formula & symmetry & case & functional & remark & result & expt. \\
\hline
Ag$_{2}$Sn$_{3}$Se$_{8}$ & C2/m, monoclinic & - & HISS & - & computed band gap 0.00 eV & - \\
Ca$_{2}$Mg$_{25}$Sc$_{18}$Ru$_{9}$ & Cmmm, orthorhombic & intermediate defect pair & r²SCAN+D3(BJ)-ATM & - & density of states within about 0.4 eV of the Fermi level 0.430 states/eV per atom & - \\
TaIr & P4/mmm & neutral Ta vacancy, 32-atom cell, Ta-rich & PET-MAD-S 1.6 (machine-learned potential) & - & defect formation energy 2.29 eV & - \\
ZrV$_{3}$Mo$_{2}$N$_{6}$ & P3m1, trigonal & neutral $\mathrm{Vac_{V}}$ (site 2 of 3), relative to the pure elements, supercell of 48 atoms & TM & doubtful: it includes the strain energy of another functional's geometry & defect formation energy 3.43 eV & - \\
thortveitite-type In2Ge2O7 & C2/m & Re substituting for In, 1 in 6 & HSE06 & doubtful: the moment doesn't fit the electron count, so bands are partly filled on this k-mesh & computed widest gap near the Fermi level 2.020 eV; computed gap between filled and empty levels 0.000 eV; net spin moment of the cell 2.75 μB; largest spin moment on one atom 2.520 μB & undoped In2Ge2O7 (C2/m): band gap 4.43 eV \\
ordered GeS$_{0.25}$Se$_{0.75}$ & P2$_{1}$, monoclinic & $\mathrm{Sb_{Ge}}$ (site 4 of 4), 1 out of 16 & HSE06 & - & computed gap between filled and empty levels 0.000 eV & - \\
AgIn3 & P-6m2 & (11-20) surface, 6.5 Å film & PET-MAD-S 1.6 (machine-learned potential) & doubtful: the cells may differ in a second way, such as a distortion that only some of them made, so their differences needn't come from the stated change & surface energy 0.40 J/m² & - \\
CaLa$_{2}$Cu$_{2}$O$_{6}$ & I4/mmm, tetragonal & - & HSE06 & - & computed band gap 0.00 eV & - \\
ZrICl & C2/m, monoclinic & - & HSE06+D3 & - & computed smallest direct gap 1.097 eV & - \\
Ti$_{2}$CoZn & P4/mmm, tetragonal & (110) surface plane, 6.3 Å thick film & r2SCAN & - & density of states within about 0.2 eV of the Fermi level 0.796 states/eV per atom; spin polarisation near the Fermi level 21.86 %; largest spin moment on one atom 1.588 μB & - \\
Ba$_{3}$SnO & Imma, orthorhombic & $\mathrm{S_{O}}$, 1 out of 6 & PBEsol & - & substitution energy 2.01 eV & - \\
Sc5BiSe4 & Immm & - & r2SCAN & - & lattice constant a 3.943 Å; lattice constant b 5.600 Å; lattice constant c 19.68 Å; density 5.730 g/cm³; mean distance to the nearest neighbour 2.739 Å; shortest distance between two atoms 2.700 Å & - \\